| compound | symmetry | system | method | remark | result |
|---|---|---|---|---|---|
| BeSe | F-43m, No. 216 | (100) slab, Se termination, outermost surface Se site, 18.1 Å slab with Be-terminated back face, cleaved at a 1.29 Å interplanar gap, geometry optimized with 1×1 periodicity | DFT (r2SCAN) | may depend on the slab's thickness | out-of-plane displacement Δz from the bulk site (positive outward) -0.03 angstrom; in-plane displacement from the bulk position 0.00 angstrom; net Bader charge -0.92 e; closest Se-Be contact 2.209 angstrom; atomic moment μ_at 0.04 μB |
| amorphous In-Ga oxide (In:Ga = 2:1) | - | Ga atom (neighbours O at 1.80, 1.88 and 1.91 Å; H at 1.74 Å; nearest metal In at 3.21 Å; 1.74 Å from the defect) at an O vacancy holding two H (charge +2; as one H on metal and a hydroxyl; the missing O was bonded to 2 In and 1 Ga; nearest metals Ga at 1.9 Å, In at 2.2 Å, In at 2.2 Å, In at 3.4 Å and In at 3.7 Å) | DFT (r2SCAN) | such values missed their lab check; a learned potential made the glass | NQCC C_Q for Ga-71 -22.4 MHz; quadrupolar asymmetry 0.71 |
| gaseous SbOF2 | - | name: difluorooxoantimony | G0W0@ωB97X-D3(BJ)//ωB97X-D3(BJ) | not checked against measurements | binding energy of occupied level 1 counted down from the HOMO, degenerate levels counted once 12.0 eV; binding energy of occupied level 2 counted down from the HOMO, degenerate levels counted once 12.1 eV; binding energy of occupied level 3 counted down from the HOMO, degenerate levels counted once 12.5 eV; binding energy of occupied level 4 counted down from the HOMO, degenerate levels counted once 13.3 eV; binding energy of occupied level 5 counted down from the HOMO, degenerate levels counted once 14.4 eV; binding energy of occupied level 6 counted down from the HOMO, degenerate levels counted once 14.4 eV |
| vapor-phase conversion of Hf(CH3O)4 and AlCl3 into Hf(CH3O)3Cl and Al(CH3O)Cl2 by exchange of ligands | - | - | CCSD(T)//ωB97X-D3(BJ) | not checked against measurements | ΔH_rxn at 298 K -21.0 kJ/mol |
| pristine surface of amorphous Al2O3 | - | In atom (in C2H6In; bonded to 2 C, and to 2 O of the surface) of reacted InMe3 (split into C2H6In (on O) and CH3 (on Al)), surface coverage 0.90 nm⁻² | r2SCAN ΔSCF on r2SCAN+rVV10 geometries | its lab check passed, but had no case like this; one small patch, and a learned potential made the glass; its calibration, in a metal, may not carry over; other products may be lower | In 3d5/2 core ionization energy (relative to the vacuum level of the surface with no adsorbate, calibrated using one experimental peak) 450.45 eV |
| glassy LaAlO3 | - | reaction La-O + H2 → La-H + H-O of one molecule with one La-O bond, one representative site: d(La–O) = 2.5 Å, attacked La neighbors 8 O, leaving O neighbors 1 Al + 3 La, ∠La–O–X = 92°, 98°, 104° from this bond | PBE0-D3(BJ) on r2SCAN+rVV10 geometries | a learned potential made the glass | calculated E_LUMO − E_HOMO at Γ for the starting cell without the molecule 5.87 eV; calculated Γ-point electronic gap of the cell in the initial state (molecule in place, not yet reacted) 5.99 eV; calculated zone-centre energy gap of the cell at the product geometry 5.87 eV |
| wurtzite GaN | - | (V_Ga–Al_Ga) defect complex, total magnetic moment 1 μB for q = -2 and 0 μB for q = -3 | DD-r2SCAN | such values missed their lab check | emission FWHM at 0 K for hole capture in charge state -3 0.39 eV |
| amorphous In-Zn-O with In:Zn = 1:5 | - | O atom (neighbours Zn at 1.88 Å (which has 4 O), Zn at 1.99 Å (5 O), Zn at 2.03 Å (5 O), Zn at 2.13 Å (5 O)), defect-free, melt-quenched sample 4, broadened by 1 eV, energy scale aligned to the experimental peak of ZnO | r2SCAN with a full core hole | such values missed their lab check; a learned potential made the glass | O K-edge absorption onset at a cross section of 0.25 Mb 531.54 eV; E_centroid (O K-edge XAS, 528–548 eV) 538.64 eV; energy of the 1st of 3 peaks in the oxygen K-edge X-ray absorption spectrum 534.7 eV; O K-edge absorption peak energy (2nd of 3 peaks) 537.2 eV; photon energy at the 3rd of 3 O K-edge absorption maxima 539.5 eV |
| a Ga dangling bond (backed by three N) near the interface of SiO2 on the polar faces of GaN | - | 0.7 Å into the GaN from interface 1, the Ga face, (0001), of GaN against SiO2, total charge 0, reaction: among the atoms of Ga-H + HF, a step that breaks Ga-H and F-H and forms Ga-F, Ga-H and H-H | DFT (r2SCAN) | one path at one site in one model; a more direct path may be much lower; an end point may not be fully relaxed; the path dips below its start; not checked against measurements | E_a,fwd 0.18 eV |
| Si2N2O | Cmc2_1, No. 36 | (B_Si–Al_Si) defect complex, lowest-energy configuration for each charge state | hybrid DFT (HSE06) | the supercell may bias an open shell's anisotropy; not checked against measurements | minimum principal component of the elastic dipole tensor for q = 0 (positive = expansive) -5.4 eV; second-largest principal component of the elastic dipole tensor for charge state 0 (positive if the defect expands the lattice) -0.4 eV; P_1 in the 0 charge state (elastic dipole principal values ordered P_1 ≥ P_2 ≥ P_3, positive for dilatation of the crystal) 0.5 eV |
| amorphous In-Ga-Zn oxide (In:Ga:Zn = 5:1:6) | - | In atom (bonded to 6 O; 3.80 Å from the defect) at an O vacancy with one H 2.4 Å away (charge -1; as H on metal; the missing O was bonded to 1 In and 2 Zn; the metals nearest to the vacant site are Zn at 1.5 Å, Zn at 1.6 Å, In at 2.4 Å, Zn at 2.8 Å and Zn at 2.9 Å) | DFT (r2SCAN) | such values missed their lab check, which had only other elements; a learned potential made the glass; it may ionize in a larger cell; metals trap two of the electrons, and in HSE06 such forms are almost never as stable as charge +1 | C_Q (e²qQ/h) of ¹¹⁵In 133 MHz; quadrupolar asymmetry 0.16 |
| amorphous In-Ga oxide (In:Ga = 3:1) | - | In atom (bonded to 6 O; 3.81 Å from the defect) at an O vacancy holding one H (charge -1; as H on metal; the missing O was bonded to 3 In and 1 Ga; nearest metals Ga at 1.7 Å, In at 1.9 Å, In at 2.4 Å, In at 2.5 Å and In at 3.6 Å) | HSE06 on r2SCAN geometries | such values missed their lab check, which had only other elements; a learned potential made the glass; it may ionize in a larger cell; metals trap two of the electrons, and in HSE06 such forms are almost never as stable as charge +1 | C_Q (e²qQ/h) of ¹¹⁵In -323 MHz |